First-principles data

amorphous-phase SrTiO₃, reaction Ti-O + HF → Ti-F + H-O of one molecule with one Ti-O bond, at one 1.8 Å bond picked as typical, with the attacked Ti bonded to 4 O, and the leaving O to 1 Ti and 4 Sr at angles of 83°, 86°, 106° and 120° to the bond, before the molecule comes
functional: r2SCAN+rVV10
remark: a learned potential made the glass
Bader charge of the attacked Ti: 2.15 e
Bader charge of the leaving O: -1.31 e